[DD-RSH-CAM with spin-orbit coupling] Ga2SeS (P-3m1): theoretical band-gap energy = 2.41 eV
[HSE] MgMnS2 (P2221): theoretical Eg^dir = 3.36 eV
[GGA-PBEsol] CsPbPS4 (P212121): E_f = -0.73 eV per atom
[r²SCAN] BeN3YZr (Cmcm, No. 63): mass density = 5.48 g/cm³, energy above the convex hull of competing phases = 63 meV/atom, cohesive energy per atom = 6.31 eV per atom
[r²SCAN+U] BiClO2Sr (Cmcm, No. 63): mass density = 6.03 g/cm³, energy above the convex hull of competing phases = -53 meV/atom
[r²SCAN] LaPtPb (P63/mmc): magnetic moment = 0.00 Bohr magnetons per atom
[r²SCAN] Co9Ni (R-3m): E_f = 0.01 eV per atom
[GGA-PBE] CaMgZn (Pnma, No. 62): theoretical band-gap energy = 0.00 eV
[r²SCAN] F4HgNa (I-4m2, No. 119): maximum on-site magnetic moment = 0.31 μ_B, saturation magnetisation μ_0M_s = 0.00 T, energy change from FM to the most stable non-FM ordering = -17 meV per magnetic atom
[r²SCAN+rVV10] ThCl4 (I41/amd), no spin: shear modulus μ = 20.5 GPa, E = 52.6 GPa
[r²SCAN] ordered K0.5Na2.5NbO4 (Pm, No. 6): magnetic moment = 0.00 Bohr magnetons per atom
[r²SCAN] SrTe2 (I4/mcm, No. 140): E_f = -1.34 eV per atom
[r²SCAN] BLiO2 (R-3m, No. 166): E_f = -1.79 eV per atom [measured: BLiO2 (P21/c): formation enthalpy = -1032.2 kJ/mol (298.15 K)]
[HSE] K2NiF4-type F4K2Zn: theoretical Eg^dir = 8.23 eV
[r²SCAN+rVV10] As2CaO6 (P-31m, No. 162): theoretical Eg^dir = 4.83 eV
[r²SCAN+rVV10] GePdSe (F-43m, No. 216): mean atomic volume = 19.3 Å^3/atom
[r²SCAN] AuKSb (P63/mmc, No. 194): magnetic moment = 0.09 Bohr magnetons per atom
[GGA-PBE] BBe2LiO4 (Pc, No. 7): theoretical band-gap energy = 7.12 eV
[r²SCAN] Au3In3Sn4Bi2 (P3m1): shear modulus μ = 13 GPa, E = 37 GPa
[r²SCAN] ScMg4Au3 (Pbam): shear modulus μ = 29 GPa, E = 77 GPa
[r²SCAN+rVV10] GdBi3O4Cl4 (Pmm2): E_f = -2.00 eV per atom
[r²SCAN] Fe2OsV (F-43m, No. 216): mass density = 11.46 g/cm³, cohesive energy per atom = 5.66 eV per atom, total density of states (TDOS) at EF = 0.421 per eV per atom
[GGA-PBEsol] Mn5CH3 (Cmcm): maximum on-site magnetic moment = 1.03 μ_B, saturation magnetisation μ_0M_s = 0.00 T, spin polarization ratio at the Fermi energy (absolute value) = 0.0 %, energy change from FM to the most stable non-FM ordering = -13 meV per magnetic atom
[r²SCAN+rVV10] GeMgSe4Zn (I-4, No. 82): magnetic moment = 0.00 Bohr magnetons per atom